LC-ωPBE-D3(BJ)/SMD//B3LYP-D4 gives Si–C bond cleavage by HF in the low-k organosilicate cluster model SiF3-CH3 in aqueous solution (with 2 extra explicit water molecules and 1 M etchant, via an associative route) (remark: this method missed its lab check) a Gibbs energy barrier at 25 °C (largest rise from the reactants or any minimum reached first) of 144.6 kJ/mol and a log10 of the Eyring rate per bond in s⁻¹ (25 °C, 1 mol/L of etchant) of -12.5.